DFT results

CuCo2P2O8 (P-1)
functional: r2SCAN+U and HSE06
strongest infrared line: 963 cm-1
strongest infrared line's intensity: 1890 km/mol
total infrared intensity: 8398 km/mol
highest polar longitudinal frequency: 1169 cm-1

NaYP2O7 (P21)
functional: DFT-r2SCAN
electron Frohlich coupling: 3.01
electron polaron binding: 191 meV
electron polaron mass: 1.0 m_e
hole Frohlich coupling: 10.4
mean longitudinal polar phonon: 61 meV

AmNa5O6 (C2/m)
functional: DFT-r2SCAN
rms displacement along one axis at 298 K (Na): 0.123 Å
rms displacement along one axis at 298 K (Am): 0.066 Å
rms displacement along one axis at 298 K (O): 0.089 Å

Ti(SO4)2 (R3)
functional: DFT-r2SCAN
highest polar longitudinal frequency: 1387 cm-1